Calculated properties

When the reaction Zr* + F* + iPrOH(g) → Zr(OiPr)* + HF(g) at a top Zr atom (originally bonded to 6 F; already out on the surface, 6.4 Å from its lattice site) on fluorinated (-111) facet of m-ZrO2 carrying 18.0 F per square nanometre (surface: rebuilt, cell area: 1.33 nm²) is calculated with rev-vdW-DF2//r²SCAN+rVV10 (remark: not checked against measurements; includes a rearrangement of the surface; the surface has many rebuilt forms, and lower ones may exist; the surface is metastable, as it has a lower form), the reaction energy of the ligand's uptake is 0.41 eV.

We ran RPBE//r²SCAN+rVV10 on the reaction Ga(acnac)* + F* + Hacnac(g) → Ga(acnac)2* + HF(g) (acnac = 4-iminopent-2-en-2-olate) at a top Ga atom (originally bonded to 5 F) on GaF3(01-12) at its fivefold site (periodic surface cell, 2.01 nm² in area) (remark: not checked against measurements; a state may be metastable) and found that its reaction energy of the ligand's uptake is 2.23 eV.

We ran HSE06-D3(BJ)//r²SCAN+rVV10 on the reaction Pd* + Cl* + H2O(g) → Pd(OH)* + HCl(g) at a top Pd atom (originally bonded to 4 Cl) on α-PdCl2 (110) surface (periodic surface cell, 1.55 nm² in area) (remark: not checked against measurements) and found that its reaction energy of the ligand's uptake is 0.94 eV.

When the reaction Cd(OCH3)* + F* + CH3OH(g) → Cd(OCH3)2* + HF(g) at a top Cd atom (originally bonded to 7 F) on CdF2(111) (1.50 nm² cell) is calculated with ωB97M-V//r²SCAN+rVV10 (remark: not checked against measurements; a state may be metastable), the reaction energy of the ligand's uptake is 0.33 eV.

We ran rev-vdW-DF2//r²SCAN+rVV10 on the reaction Zn* + F* + Hhfac(g) → Zn(hfac)* + HF(g) at a top Zn atom (originally bonded to 5 F) on ZnF2(101) surface (periodic surface cell, 1.32 nm² in area) (remark: not checked against measurements) and found that its reaction energy of the ligand's uptake is -0.42 eV.

We ran rev-vdW-DF2//r²SCAN+rVV10 on the reaction GaH* + Cl* + H2(g) → GaH2* + HCl(g) at a top Ga atom (originally bonded to 3 N and 2 Cl) on GaN (0001) slab carrying 0.75 Cl per top Ga (periodic surface cell, 1.05 nm² in area) (remark: not checked against measurements; a state may be metastable; the polar slab has an unscreened field) and found that its reaction energy of the ligand's uptake is 3.81 eV.

When the reaction AlH* + F* + SiH4(g) → AlH2* + SiH3F(g) at a top Al atom (originally bonded to 6 F) on six-coordinate site of α-AlF3(01-12) (periodic surface cell, 1.92 nm² in area) is calculated with r²SCAN+rVV10 (remark: not checked against measurements), the reaction energy of the ligand's uptake is 1.20 eV.

We ran RPBE//r²SCAN+rVV10 on the reaction Hf* + F* + CH3OH(g) → Hf(OCH3)* + HF(g) at a top Hf atom (originally bonded to 6 F) on HfF4(-111) (1.78 nm² cell) (remark: not checked against measurements) and found that its reaction energy of the ligand's uptake is 0.26 eV.